Computed values

- amorphous HfO2 surface bearing 6.7 OH groups per nm², reaction HfCl4 → HfCl3* + Cl* at a full inhibitor layer of 1,3-dimethylimidazol-2-ylidene (bound by IMe + H* → C5H9N2*; 0.8 per nm²), 1.19 nm² slab cell, gas phase at 10 Pa: transition-state theory on ωB97M-V//r²SCAN+rVV10 (remark: not checked against measurements; from a constrained structure, not a true saddle; in the adsorbed product the ligand only bridges to the surface; no saddle was found; one patch of a glass that a learned potential made; the product can fall back, so it assumes a further step that takes 1 s; with estimated vibrations) common logarithm of the net per-site reaction rate in s⁻¹ at 150 °C, competition from other reactions ignored -3.8, common logarithm of the net per-site reaction rate in s⁻¹ at 250 °C, competition from other reactions ignored -2.9, common logarithm of the net per-site reaction rate in s⁻¹ at 350 °C, competition from other reactions ignored -2.3